At the HSE06 level, the neutral point defect V_S (site 1 of 2) in S3 Te4 Zn7 [Imm2, orthorhombic] (28-site supercell) shows a mean outward shift of the defect site's first shell of neighbours of -0.090 Å and a largest shift of a host atom of 0.787 Å.